We ran r²SCAN on Y2TeO6 in No. 19 and found that its shortest Te–O distance is 1.90 Å and its shortest Y–O distance is 2.23 Å. We ran r2SCAN+rVV10 on VS3 in No. 11 (at 600 K) and found that its cutoff frequency for 50% of the phonon heat transport in 100 nm grains is 83 cm^-1 and its cutoff frequency for 90% of the phonon heat transport in 100 nm grains is 178 cm^-1. When NaTiO(PO4) in No. 14 is calculated with r²SCAN, the relative change in cell parameter a (%) for a relative volume change of 1% is 0.54, the axial strain ε_b (%) at a volume strain of 1% is 0.14 and the % change in c per 1% change in cell volume is 0.44. We ran r2SCAN+SOC on holes in KMg(NH)(NH2) in No. 62 and found that its Seebeck coefficient at 900 K and a carrier concentration of 1e+18 cm⁻³ is 742 μV/K, its Seebeck coefficient at 900 K and a carrier concentration of 1e+19 cm⁻³ is 543 μV/K, its Seebeck coefficient at 900 K and a carrier concentration of 1e+20 cm⁻³ is 344 μV/K and its Seebeck coefficient at 900 K and a carrier concentration of 1e+21 cm⁻³ is 136 μV/K. We ran r²SCAN on YbRh2Ge2 in No. 139 and found that its formation energy per atom is -0.91 eV/atom. We ran r2SCAN+SOC on orthorhombic Cu2ZnSiSe4 (remark: The undoped crystal's own electrons and holes change the coefficient by 10 μV/K or more up to 10¹⁸ per cm³ at 900 K, and the second set's often at heavier doping and lower temperature too. Those values hang on the gap, and on giving electrons and holes the same relaxation time. r2SCAN usually makes a gap too narrow. HSE06 gives these bands a gap of 1.64 eV) and found that its σ/τ (undoped, 600 K) is 0.00057 ×10¹⁸ per Ω m s and its σ/τ (undoped, 900 K) is 0.020 ×10¹⁸ per Ω m s. When Y6ZnSi2S14 in No. 143 is calculated with r²SCAN (remark: signs depend on the cell's orientation), the piezoelectric modulus e11 is -0.04 C/m², the piezoelectric modulus e14 is 0.05 C/m², the piezoelectric modulus e15 is 0.22 C/m², the piezoelectric modulus e22 is -0.02 C/m², the piezoelectric modulus e31 is 0.47 C/m² and the piezoelectric modulus e33 is -2.15 C/m². When NpAm6O12 in No. 148 is calculated with r²SCAN (remark: without LO-TO splitting), the highest Γ-point phonon frequency is 527 cm^-1.